Computed values

r2SCAN meta-GGA run on Zr₃S₂Se₄, Se-site Sb (site 1 of 2) in a sheet, 1 out of 12 finished: lattice parameter a = 3.762 Å, lattice parameter b = 19.57 Å, distance between the outermost atomic planes = 3.537 Å, average distance from the dopant site to its 3 nearest neighbors = 2.957 Å, per-atom area change ΔA/A0 = -0.537 %